RPBE+D4 gives Ag diffusion along the coincidence interface of Cu(111) with two sheets of graphene (12:13 surface unit cell match, twist angle 16.1°, graphene strain -1.5% and -1.5%) (remark: the same calculation in r2SCAN missed its lab check; an idealized interface) a migration barrier of the pair of substitutional Ag and a vacancy on Cu sites (along [-101]) of 0.84 eV and a migration barrier of the pair of substitutional Ag and a vacancy on Cu sites (along [1-21]) of 0.84 eV.